Crystal & Case & Theory & Remark & Mean Mg–host bond length (Mg as an adatom) [angstrom] \\
\hline
clean GaSb (110) & reaction Mg (adatom) + Ga (top layer) → Mg (top layer) + Ga (adatom) (incorporation of an adatom), surface supercell of 1.58 nm² & r2SCAN+rVV10 & includes a rearrangement of the surface & 3.10 \\